At the DFT-LDA level, tetragonal Ba2 O9 Sr1 Ti3 (space group P4mm, tetragonal) shows a theoretical smallest direct gap of 2.078 eV.
According to r²SCAN, rutile niobium dioxide (at 3 GPa) has a density of states within about 0.2 eV of the Fermi level of 0.444 states/eV per atom.
According to rSCAN, trigonal Al3 B1 Ga2 N6 (space group P3m1, trigonal) has a theoretical band gap of 3.34 eV.
At the r²SCAN level, tetragonal ordered In0.75Ga0.25S (space group I-42m, tetragonal) shows a theoretical smallest direct gap of 0.597 eV.
At the DFT-LDA level, tetragonal Ba1 O6 Sr1 Zr2 (space group P4/mmm, tetragonal) (at 12 GPa) shows a theoretical band gap of 3.29 eV.
According to GGA-PBE, rhombohedral Al3 As3 B2 P2 (space group R3m, rhombohedral) has a volume of 18.7 Å³ per atom.
At the PBE0@PBE level, orthorhombic Br1 Cl1 In2 O2 (space group Pmm2, orthorhombic) (+2.25% shear strain between [100] and [001]) shows a theoretical band gap of 3.89 eV.
At the PBEsol+D3(BJ) level, trigonal Te (space group P3121) (+1% biaxial strain in the (0001) plane) shows an energy relative to the unstrained cell of 1.326 meV/atom and a mean in-plane stress, positive in tension of 0.587 GPa.